| Compound | Space group | Theory | Volume per atom [Å^3/atom] |
|---|---|---|---|
| MgB2F8 | P-3m1, No. 164 | SevenNet-0+D3(BJ) (machine-learned potential) | 12 |
| Si3GeO8 | Pmmm, No. 47 | SevenNet-0 (machine-learned potential) | 8 |